Simulation summary

the gas-phase protolysis Cu(dmap)2 + HCl → Cu(dmap)Cl + Hdmap, Hdmap: 1-dimethylamino-2-propanol, dmap: 1-dimethylamino-2-propoxide by ωB97X-D3(BJ) => distance between the newly bonded Cu and Cl atoms in the first product 2.14 Å, Mayer bond order of the first product's new copper–chlorine bond 0.95, Hirshfeld charge q(Cu) in the first product 0.57 e, H-O bond length in the second product (bond formed by the reaction) 0.97 Å, Mayer bond order of the new H-O bond in the second product 0.96
exchange reaction CuI(g) + AlCl₃(g) → CuCl(g) + AlCl₂I(g) by ωB97X-D3(BJ) => distance between the newly bonded Cu and Cl atoms in the first product 2.08 Å, Mayer bond order of the first product's new copper–chlorine bond 0.94, Hirshfeld charge q(Cu) in the first product 0.42 e
reactant complex of the gas-phase protolysis CuCl + CH3CH(CH3)OH → Cu(CH3CH(CH3)O) + HCl, singlet by ωB97X-D3(BJ) => copper–chlorine distance for the bond that the reaction cleaves 2.09 Å, Mayer bond order of the Cu–Cl bond broken in the reaction 0.97, hydrogen–oxygen distance for the bond that the reaction cleaves 0.97 Å, Mayer bond order of the H–O bond broken in the reaction 0.95, Cu-O bond distance (bond that forms during the reaction) 1.96 Å, Mayer bond order (MBO) of the Cu–O bond created during the reaction 0.37
transition state of the gas-phase abstraction CuCl + SiH3 → Cu + SiH3Cl, doublet path by ωB97X-D3(BJ) => breaking copper–chlorine bond distance 2.29 Å, Mayer bond order of the breaking Cu–Cl bond 0.48, Si-Cl distance (forming bond) 2.32 Å, Mayer bond order between the bond-forming Si and Cl atoms 0.67